DFT results

compound, symmetry, functional, formation energy referenced to the Pm phases of InGa5N6 and InAl5N6 [meV/atom]
InAl4GaN6, Pm, TPSS, -1.465
InAl2Ga3N6, Pm, TPSS, -4.019